According to HSE06 on r²SCAN geometries, an O atom (bonded to 3 In and 1 Ga; to 3 In without the defect; 3.59 Å from the defect) at interstitial H (charge -1; as H on metal; nearest metals Zn at 1.6 Å, Zn at 1.7 Å, In at 3.2 Å, In at 3.4 Å and Zn at 3.4 Å) in a-InGaZnO₄ (low density, 5.53 g/cc) (remark: such values missed their lab check; a learned potential made the glass; usually not the lowest form at this charge) has a NQCC C_Q for ¹⁷O of -3.60 MHz.